Task: estimate the r2SCAN+rVV10 result for a 4-layer stack of WS2 in AbA CaC BcB CbC stacking (sites lettered from the bottom, anions in capitals).
Answer: unit-cell parameter frozen at the single-layer value 3.173 Å

Task: estimate the DFT-PBEsol result for monolayer Ga2Se3 in the α-In2Se3 structure (with -1% biaxial strain applied, after relaxing an initially polar structure, 4-fold metal sites below 6-fold metal sites) (remark: not checked against measurements).
Answer: lattice constant a 3.733 Å, thickness t between the top and bottom planes of atoms 6.34 Å, height of the middle anion above the metals' mean 0.373 Å, OOP 2D polarization (positive when pointing up) -10.62 pC/m, out-of-plane electrostatic potential difference Δφ, vacuum above minus below -1.199 V and mean in-plane 2D stress (positive if tensile) -1.32 N/m

Task: estimate the r2SCAN+rVV10 result for a 6-layer stack of BN in Ab Bc Ab Bc Ab Bc stacking (atomic planes listed from the bottom, A/B/C for anions and a/b/c for cations).
Answer: unit-cell parameter frozen at the single-layer value 2.498 Å, electrostatic potential of the top vacuum region relative to the bottom one 116.4 mV and OOP 2D polarization (positive when pointing up) 1.031 pC/m

Q: What does r2SCAN+rVV10 give for a 180°-twisted (antiparallel) HfSe2 bilayer whose stacking slides from AbC AcB to AbC BaC (atomic planes listed from the bottom, A/B/C for anions and a/b/c for cations)?
A: The unit-cell parameter frozen at the single-layer value is 3.748 Å.

Task: estimate the r2SCAN+rVV10 result for a 3-layer stack of MoSe2 in AbA CaC AcA stacking (sites lettered from the bottom, anions in capitals).
Answer: unit-cell parameter frozen at the single-layer value 3.302 Å

Task: estimate the optB86b-vdW result for a parallel bilayer heterostructure with the top CdBr2 layer translated over the bottom InSe layer from AbbA BcA to AbbA CaB stacking (anion positions in capital letters, lowest plane first, strained to remove the lattice mismatch) (remark: not checked against measurements).
Answer: lattice constant a 4.002 Å, Δ(V_vac,top − V_vac,bottom) 15.2 mV and magnitude of ΔP_2D/2 on switching (out-of-plane dipole per unit area) 0.067 pC/m

Q: What does r2SCAN+rVV10 give for parallel-stacked bilayer MoS2 along the AbA BcB → AbA CaC sliding path (atomic planes listed from the bottom, A/B/C for anions and a/b/c for cations)?
A: The unit-cell parameter frozen at the single-layer value is 3.171 Å, the Δ(V_vac,top − V_vac,bottom) is 108.0 mV and the magnitude of ΔP_2D/2 on switching (out-of-plane dipole per unit area) is 0.478 pC/m.

Q: What does optB86b-vdW give for parallel-aligned bilayer H-MoTe2 during the sliding transition from AbA-BcB to AbA-CaC (under +2% biaxial strain, stacking listed bottom to top, anions in uppercase) (remark: not checked against measurements)?
A: The lattice constant set equal to that of the correspondingly strained monolayer is 3.589 Å, the Δ(V_vac,top − V_vac,bottom) is 134.6 mV, the magnitude of ΔP_2D/2 on switching (out-of-plane dipole per unit area) is 0.596 pC/m, the monolayer (1L) 2D stiffness C11 is 76.5 N/m and the monolayer (1L) 2D stiffness C12 is 18.0 N/m.